MS-PBEl predicts that Sc2GeTe(11-20) (P63/mmc) (4.0 Å thick) has an electron affinity of 4.29 eV.